Computed values

unsupported (101) slab of rutile SnO2 (space group P42/mnm) containing 6 cation layers, surface oxygen replaced by chlorine (2 Cl per O), 1 O exchanged per side per 27 Å² | r2SCAN+rVV10 (remark: not checked against measurements) | average bond length d_avg of surface O coordinated to 3 metal atoms 2.07 Å | average Bader charge of 3-fold coordinated surface O -1.28 e
a free-standing (011) film of 6 cation layers cut from polar orthorhombic (Pca21) ZrO2, polar axis c, with 3 H2O taken up on each face and 1 × (H⁺ taken off on the positive face and H⁺ added on the negative face) per 38 Å² cell | r2SCAN+rVV10 (remark: not checked against measurements) | ⟨M–O⟩ bond length of 3-coordinated O at the positive polar (P⁺) termination 2.12 Å | average Bader charge of 3-fold coordinated O on the positive polar surface -1.31 e | d_avg(OH–cation) for 1-coordinate OH at the positive polar surface 2.08 Å | mean q_Bader of OH bound to 1 cation (P+ surface) -0.69 e | average M–OH distance for OH bridging 2 metal centers on the P+ side 2.18 Å | average net Bader charge of 2-fold cation-coordinated OH at the positive polar surface -0.71 e
a free-standing (011) film of 8 cation layers cut from polar orthorhombic (Pca21) Hf0.5Zr0.5O2, polar axis c, Hf and Zr in alternate planes, with 3 H2O taken up on each face per 37 Å² cell | r2SCAN+rVV10 (remark: not checked against measurements) | mean M–(μ_3-O) bond distance on the face with negative bound charge 2.07 Å | mean net atomic charge from Bader analysis for oxygen bonded to 3 cations on the face at the negative end of the polarisation -1.29 e | average M–OH bond length for OH attached to 1 metal center at the P− surface 2.06 Å | mean q_Bader of OH bound to 1 cation (P− surface) -0.66 e | mean metal–OH distance for OH bonded to 2 metal atoms at the negative polar face 2.16 Å | mean Bader charge of μ_2-OH on the face at the negative end of the polarization -0.70 e
unsupported c-HfO2(111) film (P-43m, 5 cation layers), at -4.5% biaxial strain, bare, held to its symmetry | r2SCAN+rVV10 (remark: not checked against measurements; keeps its phase only while its symmetry is held) | mean M–(μ_3-O) bond distance on the face with negative bound charge 2.16 Å | mean net atomic charge from Bader analysis for oxygen bonded to 3 cations on the face at the negative end of the polarisation -1.34 e | mean M–(μ_4-O) bond distance on the face with negative bound charge 2.19 Å | mean net atomic charge from Bader analysis for oxygen bonded to 4 cations on the face at the negative end of the polarisation -1.34 e
C2/m β-Ga2O3 as a free-standing (010) film of 10 cation layers, indices for (a, b, c) = (12.2, 3.0, 5.8) Å, 10 H2O(ads) per 69 Å² on each side | r2SCAN+rVV10 (remark: not checked against measurements) | average bond length d_avg of surface O coordinated to 3 metal atoms 1.90 Å | average Bader charge of 3-fold coordinated surface O -1.30 e | avg. M–OH bond length (surface OH, bound to 1 cation) 1.88 Å | average Bader charge of surface OH bonded to 1 cation -0.67 e | average bond length of surface OH bridging 2 metal atoms 1.94 Å | mean net Bader charge of OH bridging 2 cations at the surface -0.65 e
a free-standing (01-11) film of 3 cation layers cut from hexagonal (P-3m1) La2O3, indexed on a 3.9 × 3.9 × 6.1 Å cell, bare | r2SCAN+rVV10 (remark: not checked against measurements) | average bond length d_avg of surface O coordinated to 3 metal atoms 2.34 Å | average Bader charge of 3-fold coordinated surface O -1.37 e | average bond length d_avg of surface O coordinated to 4 metal atoms 2.37 Å | average Bader charge of 4-fold coordinated surface O -1.35 e | average bond length d_avg of surface O coordinated to 5 metal atoms 2.71 Å | average Bader charge of 5-fold coordinated surface O -1.45 e
a free-standing (11-20) film of 10 cation layers cut from wurtzite (P63mc) ZnO, with 1 × (O added as a peroxide) on each face per 29 Å² cell | r2SCAN+rVV10 (remark: not checked against measurements) | average bond length d_avg of surface O coordinated to 3 metal atoms 1.89 Å | average Bader charge of 3-fold coordinated surface O -1.22 e | mean bond length of peroxide O bound to 2 cations (at the surface) 2.06 Å | mean Bader charge of peroxide O bound to 2 cations (at the surface) -0.68 e
a free-standing (001) film of 6 cation layers cut from θ (C2/m) Al2O3, indexed on a 11.8 × 2.9 × 5.6 Å cell, 2×1 cell, with 2 H2O taken up on each face per 34 Å² cell | r2SCAN+rVV10 (remark: not checked against measurements) | average bond length d_avg of surface O coordinated to 3 metal atoms 1.78 Å | average Bader charge of 3-fold coordinated surface O -1.66 e | average bond length d_avg of surface O coordinated to 4 metal atoms 1.93 Å | average Bader charge of 4-fold coordinated surface O -1.68 e | avg. M–OH bond length (surface OH, bound to 1 cation) 1.74 Å | average Bader charge of surface OH bonded to 1 cation -0.82 e